Computed values

formula & symmetry & case & functional & remark & result \\
\hline
Cd2Hg2STe3(010) surface & Cm & 6.7 Å thick film & HISS & - & IP 5.9 eV \\
Sc5C & R-3m & - & DFT (r2SCAN) & - & DOS within ~0.4 eV of EF 1.224 states/eV per atom \\
Hg3Zn3Se2S2Te2 & Cm & - & Stillinger-Weber (force field) & - & VRH shear modulus G 24.77 GPa; Young's modulus (Voigt–Reuss–Hill average) 65.92 GPa; maximum phonon frequency at Γ (simulation cell) 412.6 cm^-1; Hg3Zn3Se4Te2–Hg3Zn3S4Te2 mixing energy (Cm endmembers as reference) -4.802 meV per atom; isotropic Poisson ratio (VRH) 0.331; longitudinal sound speed in the polycrystalline material 3.812 km s⁻¹ \\
HfNb2TiO8 & Pm & Se substituting for O (site 4 of 8), 1 in 16 & DFT-PBEsol & - & a 6.676 Å; cell parameter along the b axis 4.117 Å; unit-cell parameter c 7.898 Å; doped-site bond distance d_avg, averaged over the 3 nearest neighbours 2.442 Å; relative change in volume per atom -0.423 % \\
Zn3Ru2OsF18 & P3 & - & SevenNet-0 (machine-learned potential) & - & VRH shear modulus G 14.01 GPa; Young's modulus (Voigt–Reuss–Hill average) 33.82 GPa; C11 31.51 GPa; C12 3.76 GPa; C13 16.28 GPa; C33 52.43 GPa \\
Y2Ni2Ga(100) surface & Immm & 8.3 Å thick film & HSE12s & - & calculated bandgap 0.0 eV \\
Zr4Zn3Al(110) surface & P4/mmm & 10.8 Å thick film & optPBE-vdW & - & work function φ 4.0 eV \\
Sc6IrAg5 & Immm & neutral antisite Ag on the Sc sublattice (AgSc) (next to 7 Ag, 1 Ir and 6 Sc), cell size N_atoms = 24 & hybrid DFT (HSE06) & - & DOS within ~0.4 eV of EF 0.531 states/eV per atom \\
Ta2RhAl3 & P63/mmc & vanadium at the Ta position, site fraction 1/12 & HSE12s & - & DOS within ~0.4 eV of EF 0.495 states/eV per atom \\
1T-TiSe2 & - & Te at the Ti position (TeTi), site fraction 1/9 & DFT (LDA) & doubtful: it includes the strain energy of another functional's geometry & substitution energy 4.1 eV \\
Ag3Al4 & R3m & - & DFT-PBEsol & doubtful & DOS within ~0.4 eV of EF 0.289 states/eV per atom \\
MgSc3In2(110) surface & P4/mmm & 5.0 Å thick film & DFT-PBEsol & - & γ_surf 1.2 J m⁻² \\
BaCaZnBi2(100) surface & Cmc21 & 4.8 Å thick film & hybrid DFT (HSE06) & - & EA 2.3 eV \\
CrI3 & - & Ti at the Cr position (TiCr) in a sheet, site fraction 1/8 & DFT (r2SCAN) & - & net μ_spin per cell 22 Bohr magnetons; max. atomic spin moment ms 3.200 Bohr magnetons \\
β-SrCN2(11-20) surface & - & 7.9 Å thick film & DFT-PBEsol & - & EA 1.5 eV \\
BaCaSn & - & (001)-oriented slab, approximately 10 Å thick, with Mg on the outermost Ba sites & HISS & - & calculated minimum direct energy gap 0.947 eV \\
Ir4Co5 & I4/mmm & - & DFT-PBEsol & - & atomic volume 12 Å³ per atom \\
body-centered cubic Au & - & substitutional Be (BeAu), site fraction 1/32 & r²SCAN-L & - & substitution energy 0.5 eV \\
ZrZn3 & P63/mmc & Sc at the Zr position (ScZr), site fraction 1/6 & r²SCAN+SOC & - & substitution energy -0.1 eV \\
CsRbK2Cl4 & P2/m & neutral Rb vacancy, 32-atom cell & DD-RSH-CAM & - & net μ_spin per cell 1 Bohr magnetons; max. atomic spin moment ms 0.248 Bohr magnetons \\
Sn2Si5C & Pm & neutral C vacancy (VC), 32-site supercell, all Δμ = 0 relative to the elemental phases & optB88-vdW & doubtful: it includes the strain energy of another functional's geometry & formation energy -4.2 eV \\
Si3C2Sn & P3m1 & B substituting for C (site 2 of 4), 1 in 12 & optPBE-vdW & - & DOS within ~0.4 eV of EF 0.060 states/eV per atom \\
HfZr2SnSe8 & P-3m1 & neutral antisite Sn on the Hf sublattice (SnHf), cell size N_atoms = 48 & DFT (r2SCAN) & - & calculated highest occupied to lowest unoccupied eigenvalue gap 0.000 eV \\
LaZnGa3(001) surface & P21/m & 5.7 Å thick film & hybrid DFT (HSE06) & doubtful: it includes the strain energy of another functional's geometry & γ_surf 0.7 J m⁻² \\
Ta2Ni3Rh & Amm2 & - & vdW-DF2 & doubtful: the cell and its end members may not have kept one structure & TaRh2–TaNi2 mixing energy (Immm endmembers as reference) -8.095 meV per atom \\
RuCu2Al6 & P-3m1 & Ag substituting for Cu, 1 in 8 & WC & - & DOS within ~0.4 eV of EF 0.379 states/eV per atom \\
InGaAl3P5(11-20) surface & R3m & 7.8 Å thick film & DFT (r2SCAN) & - & mean nearest-neighbour distance 2.348 Å; geometric slab thickness excluding atomic radii 6.823 Å; minimum interatomic distance 2.308 Å \\
Na2LiScCl6 & R3 & neutral Cl vacancy (site 2 of 2), 40-atom cell & r²SCAN+D3(BJ)-ATM & - & net μ_spin per cell 1 Bohr magnetons; max. atomic spin moment ms 0.423 Bohr magnetons \\
Hf3TaNb2C6(010) surface & C2/m & 4.8 Å thick film & hybrid DFT (HSE06) & - & DOS within ~0.2 eV of EF 0.310 states/eV per atom \\
TaPtSe2Te2 & Pm & isolated sheet, 1 monolayer & rev-vdW-DF2 & doubtful & work function φ 4.6 eV \\
Rh5Zn & P4/mmm & - & hybrid DFT (HSE06) & doubtful: it includes the strain energy of another functional's geometry & formation energy per atom -0.1 eV atom⁻¹ \\
FrCuCl3 & C2/c & Br at the Cl position (BrCl) (5-fold site), site fraction 1/18 & r²SCAN+rVV10 & - & net μ_spin per cell 6 Bohr magnetons; max. atomic spin moment ms 0.583 Bohr magnetons \\